Relaxed structures from a DFT study of Mg on Al's site at the Sb core of the 30° Shockley partial in AlSb (F-43m)

They can include metastable forms and reference structures, such as a clean host or a free molecule. Learned potentials proposed many of the starting structures, and made any amorphous part.

The defect in the dipole's cell (Al287MgSb288, charge -2, net moment 1 μB), relaxed in r2SCAN:
576
Lattice="23.3494 -21.4254 1.0394 22.1577 21.4254 -0.9375 0 0 17.4789" pbc="T T T"
Sb 13.611 10.244 -0.401
Al 16.152 11.126 -0.263
Al 31.299 11.146 -0.327
Sb 18.733 6.682 -0.215
Sb 26.313 6.67 -0.179
Al 21.26 7.561 -0.178
Al 28.828 7.558 -0.237
Sb 21.23 10.234 -0.191
Sb 28.795 10.227 -0.24
Al 23.755 11.12 -0.184
Sb 16.181 13.809 -0.234
Al 18.721 14.695 -0.154
Al 26.272 14.682 -0.176
Al 26.386 3.999 -0.12
Sb 23.753 13.791 -0.144
Sb 26.291 17.346 -0.093
Sb 18.786 17.371 -0.06
Al 24.01 0.435 0.034
Al 21.326 18.28 -0.031
Sb 14.154 -0.492 0.061
Al 14.141 -3.172 0.27
Al 29.269 -3.118 0.252
Sb 31.911 -7.558 0.421
Sb 34.463 -3.908 0.415
Al 11.695 -6.88 0.481
Al 34.444 -6.612 0.522
Sb 11.719 -4.26 0.477
Sb 9.139 -7.629 0.648
Al 6.637 -3.169 0.751
Al 37.025 -3.065 0.911
Sb 6.693 -0.527 0.928
Al 4.279 0.448 1.039
Sb 44.872 -0.465 1.18
Al 42.383 0.446 1.24
Sb 4.64 3.117 1.343
Sb 37.189 -0.406 1.369
Al 7.221 3.999 1.472
Sb 7.242 6.69 1.506
Al 37.58 4.077 1.619
Sb 37.624 6.738 1.658
Al 9.794 7.549 1.703
Sb 12.442 3.058 1.834
Sb 35.072 3.258 1.811
Al 32.589 7.621 1.805
Sb 32.572 10.279 1.831
Al 12.345 11.174 1.759
Sb 10.486 -0.672 1.901
Al 14.959 3.997 1.946
Sb 14.915 6.681 1.866
Sb 30.096 6.679 1.939
Sb 17.432 10.246 1.935
Al 30.159 4.005 2.004
Sb 22.531 6.674 2.015
Al 17.448 7.566 1.956
Al 25.051 7.561 2.007
Sb 25.02 10.233 1.997
Al 19.965 11.13 1.992
Al 27.539 11.125 1.953
Sb 19.98 13.806 2.033
Sb 27.534 13.794 1.99
Sb 32.739 -0.452 2.119
Sb 20.081 3.115 2.063
Sb 27.654 3.108 2.069
Al 22.6 4 2.078
Al 22.509 14.7 2.052
Sb 22.562 17.375 2.145
Al 25.09 18.286 2.123
Sb 25.305 -0.458 2.218
Al 12.852 0.407 2.177
Al 20.252 0.445 2.228
Al 27.813 0.436 2.18
Sb 17.756 -0.451 2.261
Sb 20.399 -18.298 2.4
Al 22.924 -17.396 2.37
Sb 22.996 -14.717 2.448
Al 22.993 -6.69 2.447
Sb 22.931 -4.016 2.371
Al 17.879 -3.125 2.387
Al 25.45 -3.129 2.379
Al 17.977 -13.806 2.507
Al 25.528 -13.83 2.464
Sb 17.981 -11.137 2.531
Sb 25.55 -11.15 2.487
Al 28.082 -10.26 2.538
Al 20.498 -10.25 2.484
Sb 20.474 -7.577 2.462
Sb 28.072 -7.581 2.502
Al 15.425 -6.707 2.533
Sb 15.382 -4.035 2.472
Sb 30.564 -4.01 2.479
Al 33.09 -3.076 2.532
Al 30.606 -6.688 2.582
Al 10.422 -3.256 2.574
Al 35.053 0.719 2.619
Sb 33.168 -11.176 2.688
Al 12.944 -10.296 2.667
Sb 12.932 -7.642 2.692
Sb 35.716 -7.552 2.739
Al 7.886 -6.717 2.848
Sb 7.891 -4.058 2.912
Al 38.266 -6.7 2.98
Sb 38.323 -4.021 3.071
Mg 8.18 0.458 3.079
Al 40.887 -3.145 3.174
Sb 3.075 -0.458 3.242
Al 0.589 0.45 3.302
Sb 41.14 -0.475 3.407
Al 38.648 0.398 3.508
Sb 8.542 3.161 3.655
Sb 38.802 3.098 3.754
Al 11.084 3.959 3.945
Sb 11.102 6.657 3.914
Al 36.37 7.613 3.862
Al 33.87 4.181 4.006
Sb 33.831 6.819 3.997
Al 13.625 7.577 4.027
Sb 13.624 10.269 3.97
Al 31.313 11.151 4.036
Al 28.836 7.573 4.129
Sb 28.802 10.242 4.128
Al 16.16 11.147 4.109
Sb 16.179 13.829 4.141
Sb 16.261 3.114 4.17
Sb 31.427 3.108 4.176
Al 18.789 4.001 4.228
Al 26.386 4 4.247
Sb 18.728 6.677 4.157
Sb 26.322 6.674 4.189
Al 21.256 7.561 4.193
Sb 21.234 10.236 4.179
Al 23.759 11.127 4.186
Sb 23.769 13.801 4.225
Al 18.72 14.704 4.221
Al 26.291 14.7 4.192
Al 31.52 0.412 4.329
Sb 23.876 3.109 4.273
Sb 18.775 17.379 4.323
Sb 26.339 17.37 4.275
Al 21.314 18.283 4.345
Sb 21.536 -0.453 4.412
Sb 29.021 -0.46 4.41
Al 16.437 0.446 4.411
Al 24.038 0.438 4.393
Sb 24.171 -18.295 4.546
Al 21.657 -3.125 4.545
Sb 13.935 -0.47 4.479
Al 19.147 -17.402 4.602
Al 26.721 -17.406 4.566
Sb 26.79 -14.721 4.649
Al 21.737 -13.826 4.64
Sb 24.261 -7.582 4.642
Al 19.208 -6.689 4.646
Sb 19.149 -4.017 4.575
Sb 26.731 -4.022 4.587
Al 14.098 -3.139 4.643
Al 29.256 -3.122 4.629
Sb 19.218 -14.722 4.675
Al 29.332 -13.83 4.724
Sb 21.754 -11.147 4.667
Sb 29.361 -11.142 4.735
Al 16.722 -10.251 4.726
Al 24.28 -10.259 4.667
Sb 16.698 -7.583 4.71
Al 26.789 -6.697 4.672
Sb 14.217 -11.158 4.827
Sb 31.917 -7.557 4.791
Sb 11.599 -4.021 4.842
Sb 34.482 -3.906 4.78
Al 31.903 -10.254 4.851
Al 11.641 -6.698 4.855
Al 34.451 -6.613 4.89
Sb 9.138 -7.612 5.01
Al 6.697 -3.121 5.166
Al 35.111 0.719 5.234
Al 37.065 -3.1 5.26
Sb 6.865 -0.469 5.345
Al 4.4 0.441 5.423
Sb 44.819 -0.46 5.571
Al 42.324 0.446 5.644
Sb 37.422 -0.474 5.719
Sb 4.649 3.125 5.7
Al 7.216 4.031 5.784
Sb 7.245 6.711 5.888
Al 37.607 4.08 5.957
Sb 37.633 6.74 6.024
Sb 35.116 3.234 6.134
Al 9.802 7.549 6.067
Al 12.346 11.177 6.131
Sb 12.412 3.069 6.196
Sb 14.908 6.672 6.239
Al 32.583 7.636 6.207
Sb 32.569 10.292 6.214
Al 14.944 3.984 6.325
Al 30.149 4.012 6.341
Sb 30.091 6.686 6.308
Al 17.442 7.562 6.328
Sb 17.432 10.242 6.302
Al 27.536 11.12 6.325
Sb 20.082 3.115 6.431
Sb 27.646 3.11 6.438
Al 22.6 3.999 6.447
Sb 22.531 6.673 6.384
Al 25.051 7.559 6.373
Sb 25.018 10.231 6.366
Al 19.965 11.127 6.362
Sb 19.986 13.803 6.399
Sb 27.527 13.787 6.364
Al 22.515 14.7 6.418
Sb 32.958 -0.392 6.472
Sb 22.571 17.374 6.507
Al 25.099 18.29 6.479
Sb 17.755 -0.452 6.587
Sb 25.273 -0.462 6.607
Al 20.252 0.444 6.572
Al 27.771 0.437 6.58
Al 22.915 -17.396 6.739
Sb 22.925 -4.018 6.746
Al 17.869 -3.124 6.746
Al 12.631 0.421 6.652
Sb 20.386 -18.299 6.774
Sb 22.993 -14.717 6.817
Al 25.526 -13.825 6.831
Sb 20.471 -7.576 6.836
Al 22.99 -6.691 6.82
Sb 15.37 -4.03 6.824
Sb 30.59 -3.989 6.843
Al 25.444 -3.131 6.752
Al 17.983 -13.803 6.873
Sb 17.982 -11.133 6.903
Sb 25.552 -11.144 6.855
Al 28.086 -10.253 6.908
Al 20.499 -10.248 6.856
Sb 28.083 -7.572 6.871
Al 15.422 -6.7 6.894
Al 30.619 -6.672 6.949
Al 33.121 -3.042 6.889
Al 12.938 -10.278 7.01
Sb 12.922 -7.62 7.003
Sb 33.171 -11.176 7.061
Sb 35.713 -7.55 7.114
Al 10.385 -3.222 7.119
Al 7.883 -6.746 7.224
Sb 7.883 -4.096 7.312
Al 38.26 -6.695 7.363
Sb 38.305 -4.014 7.47
Al 40.867 -3.134 7.556
Sb 10.404 -0.633 7.584
Sb 3.083 -0.452 7.574
Al 8.01 0.437 7.578
Al 0.603 0.457 7.646
Sb 41.051 -0.457 7.825
Al 38.549 0.473 7.965
Sb 8.46 3.087 7.983
Sb 38.786 3.146 8.137
Al 36.367 7.615 8.224
Al 11.051 3.896 8.32
Al 33.868 4.058 8.347
Sb 11.067 6.609 8.288
Sb 13.612 10.246 8.339
Sb 33.857 6.728 8.352
Al 13.601 7.547 8.396
Al 31.301 11.151 8.41
Sb 16.271 3.108 8.539
Sb 31.392 3.135 8.533
Sb 18.731 6.681 8.526
Al 28.828 7.56 8.502
Sb 21.234 10.239 8.55
Sb 28.796 10.231 8.499
Al 16.153 11.128 8.476
Sb 16.183 13.811 8.506
Al 31.605 0.473 8.614
Sb 23.872 3.107 8.645
Al 18.791 4.005 8.597
Al 26.385 3.999 8.62
Sb 26.313 6.671 8.561
Al 21.259 7.564 8.563
Al 23.76 11.129 8.556
Sb 23.765 13.803 8.596
Al 18.723 14.697 8.585
Al 26.287 14.703 8.562
Sb 26.322 17.376 8.647
Sb 29.099 -0.451 8.742
Sb 18.789 17.372 8.68
Al 21.329 18.28 8.708
Sb 14.043 -0.467 8.808
Sb 21.494 -0.454 8.788
Al 16.515 0.439 8.771
Al 24.001 0.435 8.774
Sb 24.175 -18.29 8.909
Al 26.723 -17.395 8.919
Sb 19.131 -4.014 8.944
Al 21.643 -3.125 8.915
Al 19.148 -17.396 8.979
Sb 19.217 -14.717 9.046
Sb 26.789 -14.714 9.015
Al 21.738 -13.825 9.01
Sb 21.759 -11.147 9.035
Al 24.284 -10.258 9.037
Sb 24.268 -7.581 9.01
Al 19.195 -6.687 9.016
Al 26.795 -6.692 9.04
Sb 26.742 -4.016 8.953
Al 14.106 -3.143 9.011
Al 29.27 -3.118 8.991
Al 29.329 -13.822 9.099
Sb 29.359 -11.137 9.11
Al 16.711 -10.251 9.094
Sb 16.682 -7.581 9.079
Sb 14.197 -11.143 9.189
Al 31.902 -10.255 9.221
Sb 31.912 -7.558 9.163
Al 11.683 -6.812 9.231
Sb 11.671 -4.184 9.228
Sb 34.463 -3.908 9.156
Al 34.444 -6.612 9.264
Sb 9.144 -7.624 9.384
Al 6.677 -3.126 9.522
Al 37.024 -3.065 9.651
Sb 6.75 -0.444 9.754
Al 4.286 0.463 9.8
Sb 44.871 -0.464 9.926
Al 42.382 0.447 9.983
Sb 37.187 -0.405 10.106
Sb 4.613 3.132 10.074
Al 7.189 3.992 10.16
Sb 7.24 6.681 10.251
Al 37.581 4.077 10.356
Sb 37.624 6.737 10.392
Al 9.793 7.537 10.44
Sb 35.072 3.259 10.549
Al 32.591 7.619 10.542
Al 12.343 11.168 10.499
Sb 12.427 3.054 10.565
Sb 14.907 6.672 10.605
Sb 32.574 10.275 10.566
Al 14.95 3.988 10.686
Al 30.16 4.004 10.743
Sb 30.097 6.679 10.677
Al 17.441 7.562 10.696
Al 25.048 7.558 10.746
Sb 17.429 10.242 10.674
Sb 25.016 10.23 10.736
Al 19.963 11.128 10.732
Al 27.535 11.119 10.692
Sb 27.527 13.787 10.73
Sb 20.076 3.112 10.802
Sb 27.655 3.108 10.807
Al 22.596 3.997 10.817
Sb 22.528 6.671 10.755
Sb 19.98 13.805 10.772
Al 22.511 14.7 10.791
Sb 10.362 -0.654 10.899
Sb 32.738 -0.453 10.858
Al 27.814 0.436 10.917
Sb 22.564 17.375 10.885
Al 25.093 18.285 10.859
Sb 17.726 -0.452 11.002
Sb 25.306 -0.459 10.952
Al 12.746 0.408 10.974
Al 20.23 0.442 10.966
Sb 20.399 -18.298 11.14
Al 22.924 -17.394 11.107
Sb 22.93 -4.018 11.107
Al 17.866 -3.124 11.127
Al 25.45 -3.129 11.116
Sb 22.995 -14.717 11.187
Al 17.977 -13.807 11.244
Al 25.526 -13.828 11.202
Sb 25.549 -11.148 11.227
Al 20.498 -10.25 11.221
Sb 20.473 -7.578 11.197
Sb 28.072 -7.579 11.244
Al 22.993 -6.691 11.185
Sb 15.365 -4.025 11.204
Sb 30.564 -4.01 11.219
Sb 17.981 -11.137 11.266
Al 28.08 -10.257 11.282
Al 15.419 -6.697 11.272
Al 30.606 -6.688 11.323
Al 33.09 -3.076 11.271
Sb 33.166 -11.185 11.43
Al 12.941 -10.285 11.402
Sb 12.924 -7.627 11.426
Al 10.395 -3.232 11.39
Al 35.051 0.72 11.357
Sb 35.715 -7.558 11.48
Al 7.882 -6.747 11.586
Al 38.264 -6.703 11.72
Sb 7.892 -4.093 11.66
Sb 38.321 -4.024 11.811
Al 40.884 -3.146 11.912
Al 8.173 0.429 11.889
Sb 3.074 -0.458 11.988
Al 0.585 0.452 12.048
Sb 41.132 -0.476 12.144
Al 38.641 0.398 12.246
Sb 8.486 3.081 12.35
Sb 38.801 3.099 12.492
Al 36.371 7.608 12.596
Al 11.067 3.895 12.683
Al 33.87 4.18 12.745
Sb 11.072 6.607 12.658
Sb 33.831 6.818 12.735
Sb 13.611 10.244 12.71
Al 13.604 7.544 12.766
Al 16.149 11.132 12.848
Al 31.316 11.133 12.773
Sb 16.256 3.104 12.909
Sb 31.427 3.108 12.915
Sb 18.724 6.672 12.896
Sb 26.321 6.671 12.927
Al 21.253 7.558 12.933
Al 28.835 7.568 12.867
Sb 21.231 10.234 12.918
Sb 28.801 10.236 12.866
Al 23.757 11.126 12.925
Sb 16.172 13.817 12.88
Al 26.291 14.698 12.933
Sb 23.877 3.108 13.01
Al 18.785 3.995 12.968
Al 26.387 3.998 12.986
Sb 23.768 13.801 12.964
Al 18.713 14.697 12.959
Sb 26.336 17.374 13.019
Sb 21.542 -0.456 13.137
Sb 29.02 -0.46 13.148
Al 24.042 0.437 13.126
Al 31.519 0.412 13.067
Sb 18.769 17.373 13.06
Al 21.307 18.279 13.082
Al 16.421 0.435 13.168
Sb 24.166 -18.293 13.287
Al 19.146 -17.401 13.341
Al 26.712 -17.398 13.307
Sb 19.15 -4.021 13.307
Sb 26.73 -4.021 13.326
Al 21.658 -3.127 13.281
Sb 13.908 -0.477 13.252
Sb 19.216 -14.721 13.414
Sb 26.785 -14.717 13.391
Al 21.736 -13.826 13.379
Sb 21.753 -11.147 13.405
Al 24.278 -10.26 13.407
Sb 16.7 -7.586 13.441
Sb 24.26 -7.583 13.38
Al 19.21 -6.692 13.382
Al 26.787 -6.695 13.412
Al 14.098 -3.146 13.393
Al 29.255 -3.122 13.368
Al 29.329 -13.837 13.466
Sb 29.361 -11.148 13.477
Al 16.723 -10.254 13.461
Sb 31.916 -7.561 13.531
Sb 34.48 -3.909 13.52
Sb 14.219 -11.165 13.555
Al 31.902 -10.259 13.591
Al 11.646 -6.721 13.61
Al 34.45 -6.615 13.629
Sb 11.606 -4.046 13.615
Sb 9.142 -7.633 13.746
Al 6.707 -3.157 13.886
Al 37.063 -3.101 14
Al 35.109 0.719 13.973
Sb 6.901 -0.478 14.051
Al 4.399 0.444 14.159
Sb 44.803 -0.463 14.304
Al 42.311 0.448 14.38
Sb 4.635 3.121 14.443
Sb 37.419 -0.474 14.459
Al 7.203 3.987 14.535
Sb 7.247 6.677 14.617
Al 37.606 4.08 14.695
Sb 37.632 6.739 14.761
Al 9.797 7.535 14.81
Sb 35.115 3.234 14.874
Al 32.583 7.63 14.948
Al 12.342 11.169 14.87
Sb 12.398 3.036 14.952
Sb 14.897 6.656 14.979
Sb 30.09 6.683 15.048
Sb 17.425 10.233 15.041
Sb 32.57 10.284 14.956
Al 14.939 3.967 15.063
Al 30.149 4.009 15.081
Sb 22.531 6.671 15.122
Al 17.434 7.552 15.066
Al 25.051 7.556 15.112
Sb 25.015 10.226 15.105
Al 19.96 11.12 15.1
Al 27.534 11.111 15.062
Sb 19.98 13.797 15.137
Sb 27.521 13.776 15.104
Sb 32.956 -0.392 15.211
Sb 20.086 3.113 15.168
Sb 27.646 3.108 15.178
Al 22.604 3.999 15.185
Al 22.508 14.694 15.157
Sb 22.561 17.369 15.244
Al 25.086 18.284 15.221
Sb 17.792 -0.46 15.309
Sb 25.274 -0.462 15.343
Al 20.279 0.444 15.302
Al 27.771 0.436 15.318
Sb 20.385 -18.298 15.515
Al 22.914 -17.395 15.483
Sb 22.926 -4.019 15.482
Al 17.884 -3.132 15.484
Al 25.444 -3.13 15.49
Al 12.671 0.401 15.479
Sb 22.99 -14.716 15.557
Al 17.982 -13.804 15.612
Al 25.522 -13.826 15.575
Sb 17.982 -11.134 15.64
Sb 25.55 -11.145 15.596
Al 28.084 -10.253 15.647
Al 20.498 -10.25 15.595
Sb 20.471 -7.577 15.573
Sb 28.081 -7.572 15.61
Al 15.433 -6.716 15.631
Al 22.99 -6.692 15.559
Sb 15.389 -4.046 15.557
Sb 30.588 -3.988 15.582
Al 33.12 -3.042 15.628
Al 12.946 -10.309 15.745
Sb 12.941 -7.658 15.736
Al 30.617 -6.672 15.688
Sb 33.167 -11.187 15.8
Sb 35.71 -7.556 15.853
Al 10.388 -3.303 15.897
Al 7.881 -6.778 15.953
Sb 7.874 -4.131 16.043
Al 38.257 -6.699 16.101
Sb 38.303 -4.017 16.208
Al 40.864 -3.136 16.295
Sb 3.067 -0.458 16.297
Al 7.988 0.435 16.334
Al 0.591 0.457 16.37
Sb 10.389 -0.688 16.481
Sb 41.047 -0.458 16.564
Al 38.546 0.474 16.705
Sb 8.462 3.078 16.743
Sb 38.785 3.148 16.877
Sb 11.065 6.608 17.032
Al 36.369 7.607 16.967
Al 11.057 3.896 17.076
Al 33.868 4.057 17.089
Sb 33.856 6.726 17.094
Al 13.6 7.545 17.138
Sb 16.28 3.112 17.277
Sb 31.391 3.134 17.274
Al 18.8 4.008 17.334
Al 31.604 0.472 17.355
Sb 23.874 3.107 17.384
Sb 21.507 -0.454 17.526
Sb 29.097 -0.451 17.483
Al 16.596 0.452 17.492
Sb 24.177 -18.292 17.651
Al 19.146 -17.395 17.719
Al 26.729 -17.405 17.682
Sb 24.267 -7.58 17.75
Sb 19.141 -4.018 17.684
Sb 26.741 -4.015 17.693
Al 21.65 -3.126 17.655
Sb 19.215 -14.716 17.787
Sb 26.789 -14.721 17.755
Al 21.737 -13.824 17.752
Al 29.331 -13.833 17.832
Sb 21.757 -11.146 17.776
Sb 29.36 -11.146 17.842
Al 16.714 -10.258 17.834
Al 24.282 -10.257 17.778
Sb 16.689 -7.588 17.82
Al 19.201 -6.691 17.756
Al 26.794 -6.691 17.779
Sb 14.201 -11.153 17.932
Al 31.9 -10.255 17.957
